Computed values

Compound, Symmetry, Theory, EFG tensor eigenvalue Vzz for Ge [×10²¹ V/m²], η of the EFG at Ge, abs(CQ) for Ge [MHz], Highest pure quadrupole resonance frequency of germanium [MHz], EFG tensor eigenvalue Vzz for Te [×10²¹ V/m²], η of the EFG at Te
Zr5Ge2Te2, No. 64, DFT (r2SCAN), 6.07, 0.25, 28.8, 4.77, 7.38, 0.93